DFT (PBEsol) gives the (101) Ru5SiTi4 surface (space group P4/mmm, No. 123) (11.9 Å film) an average DOS within approximately ±0.2 eV of the Fermi level of 0.459 states/eV per atom.
DFT (PBEsol) predicts that the (110) Cr8W surface (space group I4/mmm, No. 139) (6.1 Å film) has an average DOS within approximately ±0.2 eV of the Fermi level of 1.196 states/eV per atom.
r2SCAN meta-GGA predicts that the (110) Cu2Hf3Ru surface (space group P4/mmm, No. 123) (9.1 Å film) has an average DOS within approximately ±0.2 eV of the Fermi level of 0.731 states/eV per atom.
r2SCAN meta-GGA predicts that the (001) MgPdY surface (space group Pnma, No. 62) (8.6 Å film) has an average DOS within approximately ±0.2 eV of the Fermi level of 0.787 states/eV per atom.